Relaxed structures from a DFT study of an O vacancy near the interface of Hf0.5Zr0.5O2/SiO2 on Si(001)

They can include metastable forms and reference structures, such as a clean host or a free molecule. Learned potentials proposed many of the starting structures, and made any amorphous part.

A periodic cell (H4Hf17O129Si122Zr16, charge +1, net moment 1 μB), relaxed in r2SCAN:
288
Lattice="10.8885 0 0 0 10.8885 0 1.0861 -0.355 38.0228" pbc="T T T"
O 2.794 2.741 0.104
O 8.242 8.105 0.164
Si 3.953 3.884 0.259
Si 1.542 1.735 0.404
Si 1.784 7.211 0.409
Si 9.342 9.283 0.386
Si 4.024 9.404 0.408
Si 7.132 6.958 0.531
Si 7.437 1.849 0.587
Si 9.119 3.603 0.615
Si 2.765 0.073 1.618
Si 5.588 2.83 1.648
Si 2.867 5.511 1.612
Si 0.125 8.245 1.683
Si 5.548 8.207 1.729
Si 8.365 0.066 1.756
Si 10.928 2.766 1.835
Si 8.255 5.4 1.829
Si 4.203 1.412 2.976
Si 1.478 4.185 3.042
Si 4.212 6.822 3.074
Si 9.691 6.813 3.062
Si 1.472 9.612 3.063
Si 6.934 9.582 3.064
Si 9.714 1.325 3.205
Si 6.846 4.129 3.169
Si 5.548 0.058 4.393
Si 8.273 2.734 4.443
Si 2.855 2.779 4.363
Si 2.84 8.214 4.393
Si 8.311 8.198 4.4
Si 0.178 0.006 4.534
Si 0.154 5.504 4.454
Si 5.536 5.503 4.504
Si 1.54 1.427 5.804
Si 6.914 1.386 5.788
Si 4.177 4.11 5.799
Si 9.659 4.115 5.783
Si 1.501 6.869 5.792
Si 6.954 6.861 5.804
Si 9.661 9.528 5.814
Si 4.211 9.57 5.772
Si 8.293 0.028 7.129
Si 5.569 2.759 7.137
Si 11.033 2.768 7.15
Si 2.846 5.499 7.143
Si 2.881 0.053 7.164
Si 8.311 5.48 7.159
Si 5.587 8.224 7.151
Si 11.026 8.185 7.171
Si 4.252 1.408 8.529
Si 9.653 1.39 8.488
Si 1.498 4.149 8.507
Si 6.933 4.108 8.503
Si 4.228 6.836 8.503
Si 9.672 6.833 8.54
Si 1.504 9.557 8.505
Si 6.962 9.574 8.517
Si 10.995 0.007 9.839
Si 2.896 2.813 9.845
Si 5.633 0.055 9.88
Si 8.287 2.738 9.861
Si 5.59 5.475 9.87
Si 11.033 5.476 9.896
Si 2.889 8.21 9.864
Si 8.307 8.206 9.889
Si 1.507 1.405 11.082
Si 9.628 4.109 11.209
Si 6.934 6.84 11.235
Si 1.526 6.853 11.229
Si 4.298 9.559 11.209
Si 6.973 1.387 11.299
Si 4.263 4.132 11.282
Si 9.649 9.565 11.279
Si 2.913 0.11 12.411
Si 11.012 2.681 12.445
Si 2.913 5.545 12.613
Si 8.288 5.488 12.59
Si 5.631 8.208 12.646
Si 11.058 8.207 12.593
Si 8.279 -0.008 12.711
Si 5.627 2.759 12.67
Si 1.487 4.065 13.72
Si 1.621 9.635 13.765
Si 4.234 1.331 13.935
Si 9.744 1.347 13.945
Si 9.687 6.841 13.943
Si 6.968 4.144 14.047
Si 4.21 6.939 14.062
Si 6.959 9.508 14.172
Si 2.591 2.544 15.074
Si 10.9 5.212 15.08
Si 0.522 0.214 15.193
Si 8.691 2.995 15.203
Si 3.239 8.794 15.231
Si 5.811 5.79 15.332
Si 5.05 10.426 15.253
Si 8.205 7.872 15.478
O 1.526 1.43 15.626
O 9.806 4.115 15.688
O 7.019 6.796 15.776
H 0.811 5.845 16.153
O 3.057 3.356 16.403
O 8.151 2.218 16.534
O 11.178 10.282 16.597
H 5.318 -0.022 16.652
O 5.085 5.436 16.746
O 2.456 8.665 16.696
O 8.884 8.119 16.962
Si 1.264 9.383 17.558
O 6.472 3.594 17.924
Si 7.85 2.75 18.033
Si 2.587 3.399 17.953
O 10.016 5.934 17.979
O 1.06 3.991 18.054
Si 5.297 4.681 18.149
Si 9.767 7.523 18.2
O 11.202 8.268 18.241
O 9.225 3.495 18.518
O 2.679 1.909 18.552
Si 10.502 4.52 18.629
O 3.813 4.225 18.653
O 1.97 10.269 18.714
O 7.444 1.536 18.991
O 5.921 5.615 19.319
Si 2.087 0.779 19.528
O 8.992 7.746 19.638
O 0.592 1.298 19.907
O 6.677 10.098 19.989
O 10.763 4.785 20.197
Si 7.551 0.566 20.264
O 9.149 0.268 20.421
Si 6.406 5.231 20.818
O 2.967 0.615 20.872
Si 10.404 1.041 21.056
O 7.864 4.597 21.072
Si 9.23 8.02 21.226
Hf 6.032 8.826 21.326
O 5.344 4.17 21.473
O 6.396 6.697 21.535
O 10.432 8.967 21.535
O 7.123 1.225 21.667
O 3.319 5.766 21.719
Zr 9.766 4.492 21.814
O 10.053 2.428 21.896
O 4.186 8.25 21.958
O 9.379 6.627 22.104
O 7.897 8.615 22.056
O 2.911 3.159 22.204
Si 3.958 4.374 22.244
O 1.589 7.675 22.194
O 11.041 0.291 22.351
Si 3.061 7.185 22.43
O 5.434 10.297 22.596
Hf 3.204 1.051 22.784
Zr 0.722 9.234 23.125
O 11.353 4.806 23.158
O 2.609 9.987 23.292
Zr 7.622 6.644 23.364
Hf 6.633 0.863 23.554
O 4.955 1.955 23.598
O 1.643 1.819 23.752
O 3.903 4.596 23.906
O 6.499 5.013 23.88
Hf 10.481 1.563 23.951
O 8.462 1.981 24.029
O 8.904 4.877 23.957
O 3.376 7.202 24.103
O 5.918 7.613 24.113
Hf 1.904 3.832 24.193
Zr 4.471 9.206 24.159
O 11.512 7.847 24.716
Zr 10.485 6.026 24.756
O 8.775 7.457 24.828
O 10.683 10.651 24.778
O 6.307 10.151 24.906
O 3.769 0.314 25.096
Zr 7.566 3.62 25.064
Hf 5.086 5.937 25.056
O 11.038 3.095 25.277
O 1.441 5.481 25.492
O 6.634 1.681 25.574
Zr 4.592 2.21 25.765
O 2.743 3.027 25.947
O 5.619 4.038 26.034
Hf 2.176 7.327 26.067
O 3.749 8.761 26.09
O 6.761 6.266 26.38
O 3.793 6.062 26.583
O 8.704 9.737 26.564
O 9.846 5.998 26.659
Zr 6.912 -0.249 26.775
Hf 8.357 7.561 26.824
Hf 10.595 10.456 26.809
O 1.517 0.802 26.92
O 1.307 9.131 26.936
Zr 3.086 10.486 26.95
O 8.059 3.731 26.966
O 9.998 1.48 27.089
Hf 0.974 2.746 27.162
O 4.761 0.885 27.407
O 6.613 8.786 27.614
Zr 6.531 4.872 27.967
O 1.883 6.873 28.114
O 10.002 7.908 28.14
O 7.383 1.095 28.231
O 10.432 3.914 28.26
Hf 8.931 2.49 28.433
O 2.243 3.817 28.381
Zr 3.446 5.504 28.555
O 8.079 6.158 28.618
O 4.835 3.795 28.718
Hf 10.002 5.848 28.803
O 5.27 6.466 28.941
O 10.663 10.342 28.938
Zr 0.858 8.515 29.046
O 2.794 9.7 28.965
Zr 5.668 1.901 29.193
O 0.963 1.861 29.439
Hf 5.924 8.339 29.443
O 7.35 3.452 29.466
O 5.479 10.437 29.693
O 3.769 1.48 29.926
Hf 2.422 2.959 30.208
O 11.077 6.932 30.273
O 9.299 1.853 30.365
O 2.846 5.194 30.478
O 7.522 8.211 30.499
Hf 3.679 10.381 30.547
Zr 10.934 0.487 30.656
O 9.616 4.637 30.819
O 4.506 8.456 30.95
O 0.928 9.327 31.015
O 5.924 2.477 31.329
Zr 7.97 3.21 31.463
O 2.033 0.817 31.666
O 1.123 3.606 31.729
Si 10.655 4.435 32.023
O 3.584 3.381 32.08
O 7.151 4.946 32.147
Si 7.793 8.42 32.067
Hf 11.231 7.774 32.165
O 9.949 0.078 32.43
O 2.458 7.235 32.408
Zr 2.587 5.166 32.47
O 9.257 7.913 32.457
O 7.503 9.956 32.467
Si 4.893 2.593 32.57
O 11.329 5.739 32.708
O 7.861 1.711 32.78
O 3.303 9.831 32.788
O 6.566 7.581 32.855
Hf 4.195 7.987 32.889
Si 8.47 0.254 33.042
O 4.309 1.135 33.008
O 4.77 5.945 32.988
Si 2.81 0.468 33.059
O 9.82 3.585 33.164
Si 6.413 5.92 33.151
O 5.452 3.345 33.916
O 11.395 8.313 34.256
O 1.939 0.767 34.364
O 2.57 5.269 34.571
O 7.139 5.786 34.614
O 8.358 0.077 34.685
Si 10.016 3.469 34.813
O 3.735 7.715 34.938
O 11.542 2.914 35.153
O 9.663 4.979 35.345
O 3.489 2.536 35.385
O 8.81 2.567 35.37
Si 5.116 2.808 35.431
O 9.08 7.5 35.395
Si 10.396 8.373 35.446
Si 1.966 1.938 35.499
Si 2.893 6.503 35.464
O 6.231 1.608 35.594
Si 8.406 5.995 35.593
Si 7.843 1.282 35.652
O 5.375 3.847 36.669
O 10.79 9.182 36.753
O 2.278 6.393 36.924
O 1.846 1.244 36.959
O 7.827 5.934 37.095
O 8.159 0.812 37.154
H 5.735 9.618 37.206
H 10.668 3.672 37.298
O 4.014 7.912 37.938

A periodic cell (H4Hf17O129Si122Zr16, charge +2), relaxed in r2SCAN:
288
Lattice="10.8885 0 0 0 10.8885 0 1.0861 -0.355 38.0228" pbc="T T T"
O 2.875 2.734 0.089
Si 4.022 3.891 0.247
Si 1.622 1.732 0.391
Si 1.941 7.157 0.377
Si 4.142 9.402 0.357
Si 7.321 6.911 0.468
Si 9.543 9.408 0.457
Si 7.497 1.841 0.573
Si 9.216 3.582 0.597
Si 2.882 0.071 1.591
Si 5.675 2.851 1.644
Si 3 5.512 1.645
Si 0.299 8.252 1.681
Si 5.752 8.25 1.653
Si 8.412 0.078 1.807
Si 0.142 2.774 1.834
Si 8.395 5.392 1.83
Si 4.293 1.425 2.965
Si 1.579 4.198 3.048
Si 4.396 6.839 3.029
Si 9.806 6.848 3.051
Si 1.61 9.627 3.068
Si 7.023 9.588 3.109
Si 9.823 1.336 3.21
Si 6.947 4.145 3.16
Si 5.627 0.079 4.404
Si 8.375 2.749 4.442
Si 2.947 2.785 4.365
Si 2.992 8.221 4.367
Si 8.419 8.204 4.417
Si 0.29 0.01 4.533
Si 0.257 5.523 4.451
Si 5.657 5.52 4.507
Si 1.635 1.439 5.81
Si 7.01 1.403 5.786
Si 4.275 4.126 5.788
Si 9.756 4.136 5.782
Si 1.624 6.887 5.77
Si 7.059 6.87 5.82
Si 9.767 9.543 5.817
Si 4.309 9.582 5.785
Si 8.387 0.041 7.127
Si 5.659 2.775 7.133
Si 2.942 5.509 7.137
Si 2.968 0.061 7.17
Si 0.236 2.782 7.15
Si 8.408 5.488 7.169
Si 0.247 8.194 7.161
Si 5.685 8.235 7.159
Si 4.34 1.422 8.525
Si 9.74 1.405 8.489
Si 7.018 4.12 8.505
Si 1.588 4.164 8.503
Si 4.316 6.848 8.504
Si 9.772 6.847 8.534
Si 1.591 9.569 8.51
Si 7.055 9.59 8.518
Si 11.075 0.017 9.84
Si 2.978 2.824 9.842
Si 5.716 0.068 9.876
Si 8.365 2.747 9.862
Si 5.67 5.484 9.872
Si 11.118 5.486 9.893
Si 2.97 8.219 9.867
Si 8.397 8.216 9.884
Si 1.584 1.419 11.08
Si 9.703 4.125 11.204
Si 1.602 6.862 11.229
Si 7.015 6.855 11.23
Si 4.375 9.575 11.203
Si 7.047 1.398 11.299
Si 4.338 4.142 11.283
Si 9.726 9.575 11.281
Si 2.988 0.123 12.409
Si 11.077 2.691 12.439
Si 8.36 5.5 12.587
Si 2.981 5.551 12.611
Si 5.701 8.22 12.636
Si 11.128 8.211 12.594
Si 8.346 -0.001 12.708
Si 5.697 2.766 12.671
Si 1.545 4.076 13.716
Si 1.689 9.646 13.754
Si 4.299 1.344 13.942
Si 9.803 1.361 13.938
Si 9.751 6.852 13.949
Si 7.033 4.158 14.041
Si 4.271 6.955 14.049
Si 7.016 9.52 14.167
Si 2.639 2.549 15.068
Si 10.959 5.217 15.085
Si 0.576 0.218 15.174
Si 8.748 3.005 15.202
Si 3.294 8.803 15.229
Si 5.862 5.802 15.318
Si 5.108 10.434 15.257
Si 8.25 7.884 15.47
O 1.583 1.426 15.623
O 9.868 4.117 15.699
O 7.07 6.801 15.778
H 0.87 5.844 16.161
O 3.074 3.373 16.401
O 8.187 2.229 16.528
O 11.211 10.273 16.569
H 5.385 -0.019 16.657
O 5.112 5.447 16.722
O 2.495 8.661 16.688
O 8.914 8.146 16.959
Si 1.292 9.378 17.534
Si 2.595 3.416 17.944
O 6.48 3.599 17.908
Si 7.86 2.76 18.02
O 10.028 5.947 17.966
O 1.068 4.004 18.061
Si 5.305 4.688 18.123
Si 9.79 7.537 18.19
O 11.229 8.274 18.238
O 9.223 3.512 18.527
O 2.68 1.929 18.55
O 3.822 4.243 18.642
Si 10.506 4.534 18.617
O 1.983 10.277 18.691
O 7.448 1.552 18.988
O 5.919 5.62 19.304
Si 2.072 0.788 19.497
O 9.007 7.748 19.631
O 0.567 1.297 19.871
O 6.652 10.115 19.981
O 10.747 4.805 20.193
Si 7.529 0.581 20.258
O 9.123 0.272 20.442
Si 6.36 5.231 20.809
O 2.938 0.621 20.853
Si 10.393 1.049 21.034
O 7.821 4.612 21.095
Si 9.202 8.023 21.218
Hf 5.992 8.827 21.292
O 5.293 4.171 21.461
O 6.332 6.695 21.531
O 10.376 8.995 21.561
O 7.083 1.239 21.662
O 3.27 5.774 21.709
Zr 9.732 4.501 21.787
O 10.03 2.433 21.882
O 4.147 8.259 21.965
O 7.849 8.599 22.029
O 9.356 6.635 22.111
O 2.846 3.169 22.182
Si 3.902 4.376 22.221
O 1.546 7.691 22.185
O 11.065 0.318 22.326
Si 3.015 7.193 22.417
O 5.43 10.277 22.592
Hf 3.132 1.066 22.753
Zr 0.688 9.255 23.117
O 11.304 4.822 23.153
Zr 7.571 6.641 23.337
O 2.584 9.999 23.29
Hf 6.588 0.867 23.541
O 4.887 1.939 23.578
O 1.6 1.839 23.76
Hf 10.434 1.581 23.921
O 3.853 4.585 23.892
O 6.454 5.015 23.879
O 8.413 1.992 24.02
O 8.856 4.886 23.95
O 3.325 7.195 24.097
O 5.867 7.609 24.112
Zr 4.436 9.204 24.139
Hf 1.846 3.845 24.187
O 10.615 -0.227 24.747
Zr 10.431 6.051 24.723
O 11.469 7.862 24.709
O 8.708 7.478 24.812
O 6.236 10.162 24.922
Hf 5.024 5.936 25.037
O 3.705 0.337 25.116
Zr 7.529 3.628 25.06
O 10.983 3.093 25.271
O 1.376 5.492 25.492
O 6.572 1.695 25.557
Zr 4.529 2.226 25.723
O 2.691 3.039 25.942
O 5.584 4.038 26.012
Hf 2.138 7.329 26.043
O 3.697 8.774 26.077
O 6.684 6.297 26.381
O 3.75 6.05 26.588
O 9.756 5.996 26.623
O 8.616 9.763 26.555
Zr 6.808 -0.247 26.794
Hf 8.281 7.603 26.798
Hf 10.516 10.474 26.774
O 1.448 0.801 26.903
O 1.254 9.143 26.912
Zr 3.029 10.495 26.94
O 7.986 3.755 26.982
O 9.917 1.486 27.081
Hf 0.92 2.739 27.157
O 4.707 0.918 27.395
O 6.549 8.795 27.663
Zr 6.469 4.929 27.938
O 1.833 6.874 28.101
O 9.948 7.919 28.082
O 7.273 1.139 28.228
O 10.38 3.915 28.234
Hf 8.865 2.498 28.441
O 2.218 3.779 28.386
O 4.862 3.698 28.554
Zr 3.333 5.495 28.572
O 8.012 6.17 28.607
Hf 9.927 5.839 28.714
O 10.594 10.35 28.898
O 5.195 6.426 28.953
Zr 11.695 8.558 28.977
O 2.74 9.712 28.955
Zr 5.59 1.895 29.234
O 0.877 1.869 29.425
O 7.272 3.452 29.467
Hf 5.844 8.315 29.505
O 5.414 10.435 29.71
O 3.716 1.486 29.949
O 11.002 6.911 30.187
O 9.22 1.84 30.348
Hf 2.33 2.943 30.25
O 2.793 5.132 30.476
Zr 10.845 0.489 30.645
O 7.445 8.154 30.55
Hf 3.614 10.353 30.571
O 9.533 4.603 30.802
O 4.427 8.459 30.998
O 11.731 9.311 30.959
O 5.825 2.479 31.314
Zr 7.882 3.231 31.473
O 1.94 0.842 31.65
O 1.04 3.578 31.759
Si 10.56 4.393 32.015
Hf 11.128 7.673 31.974
O 3.496 3.366 32.131
Si 7.727 8.403 32.119
O 7.027 4.95 32.151
O 9.881 0.096 32.419
O 2.301 7.227 32.366
O 9.228 7.937 32.48
O 7.447 9.95 32.458
Si 4.818 2.575 32.584
Zr 2.496 5.135 32.574
O 7.775 1.702 32.733
O 11.199 5.725 32.663
O 3.153 9.836 32.762
O 6.512 7.574 32.917
Si 8.399 0.255 33.042
Si 2.719 0.485 33.047
O 4.242 1.101 32.972
O 4.657 5.963 33.049
Hf 3.996 7.976 33.014
O 9.731 3.547 33.155
Si 6.305 5.923 33.179
O 5.42 3.313 33.91
O 1.89 0.793 34.368
O 2.284 5.353 34.538
O 7.041 5.741 34.633
O 8.26 0.094 34.67
Si 9.953 3.443 34.81
O 3.282 7.764 34.883
O 11.479 2.899 35.155
O 9.593 4.956 35.31
O 3.448 2.58 35.374
O 8.746 2.556 35.381
Si 5.084 2.817 35.444
O 8.996 7.486 35.398
Si 1.932 1.962 35.509
Si 2.24 6.666 35.473
O 11.582 7.298 35.478
O 6.17 1.593 35.623
Si 8.337 5.973 35.555
Si 7.783 1.27 35.67
Si 10.31 7.917 36.229
O 5.408 3.859 36.658
O 10.734 9.378 36.827
O 1.872 1.265 36.971
O 2.458 6.188 37.002
O 7.854 5.888 37.102
H 5.819 9.625 37.142
O 8.14 0.802 37.167
H 10.746 3.674 37.283
O 9.767 7.534 37.872
O 4.144 7.895 37.927

A periodic cell (H4Hf17O129Si122Zr16), relaxed in r2SCAN:
288
Lattice="10.8885 0 0 0 10.8885 0 1.0861 -0.355 38.0228" pbc="T T T"
O 2.848 2.753 0.115
O 8.303 8.139 0.133
Si 9.457 9.286 0.11
Si 4.021 3.885 0.27
Si 1.589 1.754 0.402
Si 1.981 7.08 0.368
Si 4.097 9.405 0.39
Si 7.201 6.994 0.458
Si 7.503 1.821 0.56
Si 9.178 3.601 0.582
Si 0.216 8.196 1.487
Si 8.504 0.024 1.645
Si 2.825 0.073 1.591
Si 5.668 2.813 1.635
Si 3.017 5.491 1.7
Si 5.634 8.218 1.711
Si 0.098 2.788 1.833
Si 8.309 5.415 1.769
Si 4.268 1.403 2.954
Si 9.783 6.831 2.962
Si 1.514 9.556 2.966
Si 7.044 9.601 3.002
Si 6.925 4.136 3.135
Si 1.556 4.182 3.052
Si 4.34 6.831 3.102
Si 9.775 1.306 3.155
Si 8.4 8.194 4.34
Si 5.635 0.05 4.351
Si 8.345 2.725 4.409
Si 2.924 2.762 4.357
Si 0.209 5.522 4.412
Si 2.903 8.215 4.356
Si 0.251 -0.025 4.468
Si 5.641 5.495 4.513
Si 9.729 4.116 5.747
Si 4.283 9.568 5.734
Si 1.601 1.396 5.769
Si 6.978 1.387 5.759
Si 4.248 4.106 5.783
Si 1.565 6.871 5.761
Si 7.055 6.865 5.783
Si 9.73 9.523 5.774
Si 2.949 0.042 7.138
Si 8.357 0.022 7.096
Si 0.209 2.756 7.112
Si 5.633 2.754 7.121
Si 2.905 5.496 7.118
Si 8.389 5.473 7.142
Si 5.656 8.217 7.117
Si 11.089 8.185 7.145
Si 4.31 1.403 8.509
Si 9.712 1.387 8.46
Si 1.556 4.14 8.478
Si 6.996 4.107 8.483
Si 4.29 6.834 8.477
Si 9.74 6.831 8.522
Si 1.567 9.553 8.483
Si 7.022 9.572 8.49
Si 11.053 0.005 9.817
Si 8.343 2.732 9.841
Si 2.949 2.808 9.827
Si 2.946 8.204 9.846
Si 5.688 0.049 9.859
Si 5.644 5.47 9.85
Si 11.093 5.467 9.876
Si 8.362 8.201 9.867
Si 1.555 1.405 11.069
Si 9.679 4.108 11.192
Si 1.58 6.845 11.212
Si 6.984 6.839 11.217
Si 4.348 9.56 11.192
Si 7.023 1.384 11.28
Si 4.312 4.13 11.265
Si 9.702 9.562 11.259
Si 2.96 0.109 12.4
Si 11.056 2.68 12.435
Si 2.96 5.539 12.603
Si 8.333 5.484 12.576
Si 5.675 8.205 12.629
Si 11.104 8.198 12.576
Si 8.326 -0.013 12.693
Si 5.673 2.754 12.655
Si 1.525 4.065 13.716
Si 1.662 9.632 13.75
Si 4.274 1.336 13.929
Si 9.778 1.35 13.935
Si 9.728 6.839 13.934
Si 7.007 4.143 14.037
Si 4.248 6.942 14.05
Si 6.997 9.506 14.155
Si 2.622 2.54 15.071
Si 10.933 5.207 15.078
Si 0.553 0.209 15.171
Si 8.723 2.992 15.203
Si 3.273 8.798 15.226
Si 5.089 10.425 15.242
Si 5.844 5.791 15.321
Si 8.236 7.872 15.465
O 1.564 1.416 15.618
O 9.841 4.109 15.692
O 7.055 6.79 15.775
H 0.835 5.838 16.159
O 3.058 3.348 16.415
O 8.174 2.221 16.539
H 5.363 -0.028 16.642
O 11.197 10.277 16.577
O 5.103 5.442 16.734
O 2.486 8.678 16.696
O 8.904 8.132 16.955
Si 1.282 9.389 17.546
O 6.475 3.598 17.912
Si 7.854 2.757 18.032
Si 2.584 3.409 17.96
O 10.021 5.949 17.991
O 1.061 4.01 18.072
Si 5.303 4.687 18.139
Si 9.778 7.541 18.198
O 11.219 8.276 18.236
O 9.221 3.51 18.525
O 2.656 1.93 18.586
O 3.817 4.237 18.647
Si 10.499 4.534 18.642
O 1.966 10.286 18.709
O 7.44 1.555 19.005
O 5.92 5.617 19.316
Si 2.058 0.786 19.541
O 8.998 7.776 19.634
O 11.442 1.285 19.921
O 6.634 10.129 20.011
O 10.742 4.794 20.214
Si 7.512 0.595 20.289
O 9.105 0.285 20.47
Si 6.375 5.246 20.828
O 2.929 0.619 20.891
Si 10.372 1.055 21.084
O 7.83 4.607 21.094
Si 9.204 8.042 21.226
Hf 5.992 8.847 21.343
O 5.296 4.196 21.476
O 6.36 6.719 21.531
O 10.397 8.993 21.561
O 7.064 1.259 21.685
O 3.27 5.79 21.715
Zr 9.736 4.511 21.829
O 10.026 2.447 21.915
O 4.141 8.273 21.948
O 9.344 6.647 22.101
O 7.866 8.633 22.052
O 2.864 3.175 22.201
Si 3.904 4.395 22.239
O 1.546 7.7 22.208
O 11.013 0.311 22.38
Si 3.02 7.21 22.43
O 5.397 10.314 22.62
Hf 3.151 1.073 22.8
O 11.312 4.828 23.179
Zr 0.682 9.254 23.155
O 2.573 10.005 23.317
Zr 7.593 6.677 23.37
Hf 6.583 0.886 23.579
O 4.893 1.97 23.622
O 1.598 1.843 23.768
O 3.85 4.62 23.9
O 6.467 5.05 23.862
Hf 10.436 1.575 23.988
O 8.415 1.997 24.041
O 8.867 4.904 23.969
O 3.341 7.225 24.104
O 5.878 7.647 24.103
Hf 1.855 3.852 24.215
Zr 4.43 9.231 24.179
O 11.479 7.861 24.737
O 10.632 -0.226 24.808
Zr 10.438 6.047 24.791
O 8.734 7.488 24.846
O 6.256 10.178 24.935
Hf 5.039 5.959 25.037
O 3.716 0.342 25.133
Zr 7.52 3.646 25.068
O 10.994 3.103 25.304
O 1.401 5.496 25.517
O 6.582 1.707 25.588
Zr 4.541 2.23 25.793
O 2.701 3.04 25.956
O 5.592 4.056 25.98
Hf 2.146 7.339 26.086
O 3.708 8.781 26.105
O 6.714 6.297 26.372
O 3.769 6.068 26.577
O 8.637 9.762 26.603
O 9.797 6.022 26.677
Zr 6.83 -0.238 26.821
O 1.467 0.805 26.934
Hf 8.312 7.598 26.853
Hf 10.539 10.46 26.855
O 8.005 3.764 26.973
O 1.268 9.137 26.96
Zr 3.029 10.487 26.993
O 9.941 1.489 27.124
Hf 0.925 2.744 27.206
O 4.725 0.893 27.416
O 6.528 8.804 27.641
Zr 6.498 4.939 27.947
O 1.87 6.878 28.129
O 9.958 7.933 28.147
O 7.297 1.151 28.247
O 10.397 3.944 28.271
O 2.244 3.766 28.398
Hf 8.886 2.526 28.47
O 4.901 3.661 28.487
Zr 3.35 5.482 28.565
O 8.027 6.184 28.617
Hf 9.958 5.877 28.848
O 5.211 6.409 28.928
O 2.751 9.722 28.993
O 10.611 10.35 28.959
Zr 11.7 8.53 29.1
Zr 5.614 1.897 29.268
O 0.894 1.88 29.445
O 7.293 3.48 29.474
Hf 5.786 8.326 29.476
O 5.425 10.466 29.721
O 3.732 1.507 29.96
Hf 2.344 2.958 30.285
O 11.056 6.947 30.259
O 9.244 1.887 30.367
O 2.893 5.11 30.458
O 7.386 8.175 30.486
Hf 3.634 10.372 30.609
Zr 10.87 0.505 30.694
O 9.54 4.69 30.802
O 4.417 8.471 30.98
O 11.741 9.362 31.045
O 5.827 2.539 31.322
Zr 7.904 3.269 31.497
O 1.968 0.872 31.683
O 1.034 3.688 31.728
Si 10.562 4.507 32.032
Si 7.69 8.437 32.049
O 7.067 4.992 32.128
O 3.476 3.369 32.155
O 9.173 7.933 32.339
Hf 11.137 7.857 32.276
O 9.863 0.127 32.425
O 2.359 7.251 32.397
O 7.431 9.993 32.37
Si 4.82 2.616 32.601
Zr 2.504 5.191 32.562
O 7.766 1.728 32.729
O 11.201 5.817 32.717
O 3.212 9.852 32.782
O 6.498 7.626 32.888
Si 8.37 0.269 33.028
O 4.278 1.123 32.977
O 4.719 5.969 33.01
Si 2.76 0.494 33.075
O 9.736 3.6 33.131
Hf 4.062 7.971 33.054
Si 6.365 5.961 33.183
O 5.425 3.353 33.923
O 1.925 0.785 34.39
O 2.463 5.222 34.514
O 8.187 0.067 34.64
O 7.162 5.806 34.589
Si 9.963 3.443 34.798
O 3.448 7.64 34.909
O 11.494 2.891 35.121
Si 10.737 8.207 35.179
O 8.775 2.503 35.317
O 9.22 7.466 35.266
O 3.465 2.57 35.389
O 9.621 4.912 35.353
Si 1.941 1.972 35.513
Si 5.089 2.84 35.454
Si 8.473 6.07 35.539
Si 2.426 6.502 35.515
Si 7.773 1.262 35.648
O 6.166 1.609 35.607
O 11.809 7.046 35.678
O 10.783 9.241 36.538
O 5.414 3.857 36.685
O 1.855 1.29 36.977
O 2.802 5.938 36.99
O 7.851 5.998 37.041
O 8.123 0.813 37.146
H 5.822 9.622 37.196
H 10.751 3.659 37.273
O 4.103 7.91 37.94
